First-principles data

r²SCAN with a full core hole run on amorphous In-Zn-O with In:Zn = 1:3, O atom (neighbours Zn at 1.90 Å (which has 4 O), Zn at 2.04 Å (5 O), In at 2.09 Å (5 O), Zn at 2.22 Å (5 O)), undefected host, quenched structure no. 2, broadening width 1 eV, energies corrected to reproduce the experimental peak in ZnO (remark: not checked against measurements; a learned potential made the glass) finished: O K-edge absorption intensity at the top of peak 1 of 2 (as a cross section) = 1.07 Mb, maximum cross-section σ_max of O K-edge absorption peak 2 of 2 = 0.74 Mb
scalar-relativistic ωB97M-V run on an isolated pair of neutral Mn and Bi atoms, lowest electronic state found, head-on collision, by centre-of-mass energy (remark: not checked against measurements; lacks spin-orbit coupling, which matters here) finished: minimum interatomic separation R_min in a collision at 1 eV = 2.134 Å, minimum interatomic separation R_min in a collision at 3 eV = 1.971 Å, minimum interatomic separation R_min in a collision at 10 eV = 1.727 Å, minimum interatomic separation R_min in a collision at 30 eV = 1.466 Å, minimum interatomic separation R_min in a collision at 100 eV = 1.169 Å, minimum interatomic separation R_min in a collision at 300 eV = 0.905 Å
ωB97M-V/SMD//B3LYP-D4 with 12 explicit outer waters run on solution-phase equilibrium C2O4²⁻ + [Pt(H2O)4]²⁺ ⇌ [Pt(C2O4)(H2O)2]⁰ + 2 H2O (solvent: water), ligand, in any protonation state: oxalate (remark: this method missed its lab check; the method's mean absolute error on like measurements is 1.8 log units) finished: decadic logarithm of the complexation constant at 25 °C = 10.2, standard molar Gibbs energy of reaction at 25 °C = -58.1 kJ mol⁻¹
transition-state theory on optB88-vdW//r²SCAN+rVV10 run on bare Mo(110), MoCl5 adsorbed on a full inhibitor layer of 1-hexyne (bound by BuCCH → C6H9* + ½ H2; 5.9 per nm²), 1.54 nm² cell, gas at 10 Pa (remark: not checked against measurements; the adsorbed precursor is ionized, so this holds only at about one per cell; with estimated vibrations) finished: log10 of the equilibrium site occupancy (fraction of sites) by the intact molecule at 400 °C, neglecting reactions = -5.2
ωB97M-V/SMD//B3LYP-D4 with 12 explicit outer waters run on C2H6O7P2²⁻ binding to [Fe(H2O)6]³⁺ in water to give [Fe(C2H6O7P2)(H2O)5]⁺ with release of H2O, ligand, in any protonation state: 1-hydroxyethane-1,1-diphosphonate (remark: this method missed its lab check; the method's mean absolute error on like measurements is 1.8 log units) finished: decadic logarithm of the complexation constant at 25 °C = 7.2, standard molar Gibbs energy of reaction at 25 °C = -40.9 kJ mol⁻¹
r²SCAN+rVV10//rev-vdW-DF2 run on Al(CH3)3F* decomposition to Al(CH3)2F* + CH3* on an Al-terminated γ-TiAl(110) slab (remark: the same calculation in rev-vdW-DF2 missed its lab check; the slab's lower magnetic state isn't used) finished: E_a from the adsorbed reactant = 0.13 eV
GGA-PBEsol run on oxygen-deficient tetragonal Hf0.25Zr0.75O2 (P42/nmc), 6.25% of O sites vacant with no charge compensation, no applied stress, one SQS realization with cell contents Zr24Hf8O60 (remark: not checked against measurements) finished: theoretical energy band gap (counting any defect levels) = 0.73 eV
r²SCAN run on amorphous InGaZnO4 with a low mass density of 5.24 g cm⁻³, Zn atom (neighbours O at 1.89 and 1.95 Å; nearest metal Ga at 3.13 Å; 1.92 Å from the defect) with the most spin in its sphere at an O vacancy (charge +1; the missing O was bonded to 2 In and 1 Zn; nearest metals Zn at 1.9 Å, In at 2.3 Å, In at 2.5 Å, Ga at 3.1 Å and Ga at 3.8 Å) (remark: not checked against measurements; a learned potential made the glass; the isotropic part lacks core polarization; this form is never the stable one in HSE06) finished: isotropic part of the ⁶⁷Zn hyperfine interaction = 564 MHz, smallest-magnitude principal value of the ⁶⁷Zn hyperfine tensor = 554 MHz, ⁶⁷Zn hyperfine principal value (intermediate in magnitude) = 555 MHz, ⁶⁷Zn hyperfine tensor eigenvalue of greatest magnitude = 582 MHz
LAK on r²SCAN geometries run on amorphous In-Ga-O with In:Ga = 1:5, O atom (bonded to 1 In and 2 Ga; 3.44 Å from the defect) at an O vacancy holding one H (charge +1; as H on metal; the missing O was bonded to 1 In and 2 Ga; nearest metals Ga at 1.8 Å, In at 2.2 Å, Ga at 2.3 Å, Ga at 3.4 Å and Ga at 3.7 Å) (remark: such values missed their lab check; a learned potential made the glass) finished: C_Q (e²qQ/h) of ¹⁷O = 4.34 MHz
r²SCAN+rVV10 run on otherwise clean Ge(001)-2×1, reaction SiH2* → SiH* + H* (decomposition of an adsorbed fragment; the group's H moves to a surface Ge atom that is two bonds from its site) bridging the two atoms of one dimer (Ge and Sn), 2.56 nm² cell (remark: this method missed its lab check on barriers; the surface rearranged as it relaxed) finished: E_a from the start of the path = 1.21 eV, activation energy of the reverse reaction = 0.75 eV, energetic span of the reaction path (largest rise from any state to a later one) = 1.21 eV
ωB97M-V//PBE0-D3(BJ) run on gas-phase reaction Ir(acac)(C4H6) → Ir(C4H6) + acac, C4H6: butadiene, acac: acetylacetonato (remark: not checked against measurements) finished: bond dissociation enthalpy at 298 K = 500.0 kJ mol⁻¹, Gibbs free energy of reaction at 298 K and 1 bar = 433 kJ mol⁻¹, Gibbs free energy of reaction at 500 K and 1 bar = 387 kJ mol⁻¹, Gibbs free energy of reaction at 700 K and 1 bar = 341 kJ mol⁻¹
r²SCAN run on amorphous In-Ga-O with In:Ga = 3:1, O atom (bonded to 4 In; 3.43 Å from the defect) at an O vacancy (charge +2; the missing O was bonded to 2 In and 1 Ga; nearest metals In at 2.5 Å, In at 2.6 Å, Ga at 2.9 Å, Ga at 3.1 Å and In at 3.5 Å) (remark: such values missed their lab check; a learned potential made the glass) finished: C_Q (e²qQ/h) of ¹⁷O = -3.81 MHz, EFG asymmetry parameter η = 0.21
r²SCAN run on amorphous In-Ga-Zn oxide (In:Ga:Zn = 2:1:1), Ga atom (bonded to 4 O; 3.61 Å from the defect) at an O vacancy holding one H (charge -1; as H on metal; the missing O was bonded to 2 In and 2 Zn; nearest metals Zn at 1.5 Å, In at 2.1 Å, In at 2.2 Å, Zn at 2.4 Å and In at 3.4 Å) (remark: not checked against measurements; a learned potential made the glass; it may ionize in a larger cell; metals trap two of the electrons, and in HSE06 such forms are almost never as stable as charge +1; without the cell's charged background, about 0.2 eV higher per unit of positive charge; with the core hole its sign may differ) finished: initial-state Ga 1s core-level binding energy shift relative to the Ga average in the defect-free film = -0.14 eV, Ga 1s BE shift (initial state only, same atom, defective minus pristine) = -0.07 eV
PBEsol on HSE06 geometries run on C-type yttrium oxide, V(Y), charge +1, spin 1, on the Y site with 6 O at a mean 2.28 Å, about C1 symmetry, nucleus: O with 1 O at 1.32 Å and 2 Y at 2.58 to 2.62 Å, 3.84 Å from the atom with the most spin, mean of 2 alike (remark: the state is in doubt; the sign means little, as η is near 1) finished: C_Q(¹⁷O) = 13.6 MHz
r²SCAN+rVV10 run on ferroelectric Pca2_1 Hf0.5Zr0.5O2(001) film sandwiched between W(110) electrodes under short-circuit conditions, 8 cation planes thick, ordered alloy, bcc W strained to fit the film, abrupt single-domain model, polarization counted from cubic fluorite, with 1 O removed for each outermost cation at its top interface, polarized away from the top interface, at the interface that the polarization points toward (remark: not checked against measurements) finished: areal density of O(film)–W(electrode) contacts = 8.8 per nm², smallest interatomic separation between film-side O and electrode-side W = 2.03 Å, average O–W contact length (O in the film, W in the electrode) = 2.10 Å, areal density of Zr(film)–W(electrode) contacts = 15.1 per nm², smallest interatomic separation between film-side Zr and electrode-side W = 2.81 Å, average Zr–W contact length (Zr in the film, W in the electrode) = 3.25 Å
r²SCAN + Boltzmann transport with a constant mean free path run on Mg3Ir (P63cm), r2SCAN-relaxed structure (remark: this method missed its lab check; the mean Hall coefficient's sign depends on the scattering that is assumed; the bands' parts of the mean Hall coefficient nearly cancel, so unequal scattering could change even its sign) finished: ordinary Hall effect (OHE) coefficient in a weak a-axis magnetic field at 295 K (negative for electrons) = -0.106 ×10⁻¹⁰ m³/C, ordinary Hall coefficient R_0 in the low-field limit (T = 295 K, H ∥ c, negative for electrons) = -0.055 ×10⁻¹⁰ m³/C, ordinary Hall coefficient R_0 in the weak-field limit at 295 K, averaged over directions (negative for electron-like carriers) = -0.089 ×10⁻¹⁰ m³/C